Formula & Symmetry & Case & Method & Remark & Result \\
\hline
tetragonal BiGa$_{7}$Mg$_{4}$N$_{16}$Sn$_{4}$ & I$\bar{4}$, #82 & - & r2SCANh & - & calculated band gap E$_{g}$ 0.5 eV \\
orthorhombic potassium calcium bromide & Pnma, #62 & - & hybrid DFT (HSE06) & - & calculated min. direct gap 5.90 eV \\
icosahedral boron arsenide (B$_{6}$As) & - & (0001) surface, atoms: as cut & r2SCAN+rVV10 & a learned potential puts a cut that couldn't be used 0.38 J/m² lower & semi-local DFT ionization potential (IP) 6.83 eV; electron affinity E$_{ea}$ calculated with a semilocal XC functional 3.98 eV \\
(11$\bar{1}$)-oriented monoclinic LuO$_{4}$Y surface & Cm, #8 & - & r2SCAN+rVV10 & - & electron affinity E$_{ea}$ calculated with a semilocal XC functional 1.51 eV; semi-local DFT ionization potential (IP) 5.84 eV \\